When Rh₂In₃ [P3̄m1, #164] is calculated with DFT-r2SCAN, the density of states at the Fermi level is 0.64 per eV per atom.
When Mo₂Te₃Se [P3m1, #156] is calculated with r2SCAN+rVV10 shifted to the HSE06 gap, the static refractive index n(0) is 3.86, the electronic dielectric constant is 14.9, the RI at 589 nm is 5.11, the birefringence Δn at long wavelengths is 0.804, the birefringence at 589 nm is 1.461 and the photon energy at which the direct absorption coefficient reaches 1 μm⁻¹ is 1.51 eV.